ordered In₀.₅Ga₀.₅P₀.₅Sb₀.₅(010) slab in Cm, 10.6 Å thick; PBEsol+D3; electron affinity: 4.0 eV
MnNi₂Cu(100) slab in I4/mmm, 7.2 Å thick; r2SCAN; density of states within about 0.2 eV of the Fermi level: 0.522 states/eV per atom; spin polarisation near the Fermi level: -37.17 %; largest spin moment on one atom: 4.153 μB
Li₃As(0001) slab in P6₃/mmc, 11.7 Å thick; PBEsol; electron affinity: 2.0 eV
Mg₃ZnCd₂S₃Se₃ in Cm; r2SCAN; formation energy: -1.2 eV per atom
Ti₆CO₂ in P3̄1m, neutral O vacancy (VO), 27-atom host supercell; PBEsol; density of states within about 0.4 eV of the Fermi level: 0.824 states/eV per atom
Y₂Sc₂Ge₂N in I4/mmm; PBEsol; bulk modulus: 101 GPa
TaCr2 in Fd-3m, Mo substituting for Cr, 1 in 16; PBEsol+DMFT; largest lasting moment of a d shell in the paramagnet: 0.234 μB; largest instantaneous moment of a d shell: 1.976 μB
Co₂Cu₅Al in Pmm2; EAM (force field); bulk modulus: 99 GPa
HgTeSe₂ in C2/m; GW (G₀W₀@r²SCAN); calculated band gap: 1.0 eV
LaPtAs in P6₃/mmc, neutral As vacancy (VAs), 36-atom simulation cell, with respect to the elemental phases; r²SCAN+rVV10; formation energy: 3.6 eV
HfTi₂O₆ in Cm, neutral O self-interstitial (Oᵢ), 36-atom simulation cell, with respect to the elemental phases; PBEsol; formation energy: 1.4 eV
Mn2AuN in R-3m, neutral Mn vacancy, 28-atom cell, from the pure elements; HSE06 (remark: doubtful: it includes the strain energy of another functional's geometry); formation energy: 1.6 eV
NbIr, slab model of the (101) surface, thickness ≈ 9 Å, Ta substituted for the outermost Nb; PBEsol; density of states within about 0.2 eV of the Fermi level: 0.860 states/eV per atom
VTe₄(100) slab in P4/mcc, 12.7 Å thick; PET-MAD-S 1.6 (machine-learned potential); surface energy: 0.1 J/m²
In₂Sn(100) slab in C2/m, 10.0 Å thick; MS-B86bl (remark: doubtful); density of states within about 0.2 eV of the Fermi level: 0.455 states/eV per atom
Ga₃BN₃P in P3m1; HSE06; calculated widest gap near the Fermi level: 1.376 eV; calculated gap between filled and empty levels: 1.376 eV